{"compound": "Ru substituting for Si at the Σ5 (310)[001] symmetric tilt grain boundary of fluorite CoSi2", "system": "areal solute density 1.12 atoms/nm²", "method": "DFT (r2SCAN)", "remark": "a lower structure may exist", "shortest Ru-Si distance [Å]": 2.32, "shortest Ru-Co distance [Å]": 2.65, "Bader charge of the Ru solute [e]": -0.84, "expansion normal to the boundary, relative to the clean one [Å]": -0.05}